DFT results

trigonal AlBN2 [P3m1, #156] / GW (G0W0 from HSE06) / theoretical E_gap: 6.15 eV
Ti3AlC2 [P63/mmc] / GGA-PBEsol / theoretical E_gap: 0.00 eV; vs measured: band gap 0 eV (MAX phase, a metal, no gap)
monoclinic Cu2RuO2F4 [C2/m, #12], with the lattice vectors of RuAg2O2F4 / HSE / theoretical E_gap: 1.35 eV
cubic SnNiLuLi [F-43m, #216] / HISS / theoretical E_gap: 0.51 eV
tetragonal Al7MgCaSr [P-4m2, #115], external pressure of 8 GPa / HSE / theoretical E_gap: 0.00 eV
trigonal ordered Ga0.625Al0.375Se0.625S0.375 [P3m1, #156], external pressure of 6 GPa / HSE06+D3(BJ) / theoretical E_gap: 1.22 eV
In4Al2N5As [P3m1], on the lattice of In4Ga2N5As / r²SCAN / theoretical E_gap: 0.00 eV
orthorhombic AgC2N3 [Cmcm, #63], +2% uniaxial deformation along [001] / TPSSh / theoretical E_gap: 3.69 eV